Computed values

HgMg3S2Te2 in P3m1 was studied in LDA, where its calculated E$_{g}$^dir equals 0.469 eV. Sr$_{5}$Te$_{2}$S$_{2}$Se in #12 was studied in SevenNet-0 (machine-learned potential), where its formation energy per atom equals -1.9 eV atom⁻¹. Within PBEsol, Zn2SiO4 in I-42m (at 3 GPa) is found to have a calculated E$_{g}$^dir of 3.218 eV. As measured, Zn2SiO4 (willemite, R-3) at ambient pressure has a band gap of 5.4 eV. Cu$_{2}$InAlS$_{2}$Se$_{2}$ in #1 was studied in HSE06, where its calculated electronic band gap equals 1.8 eV.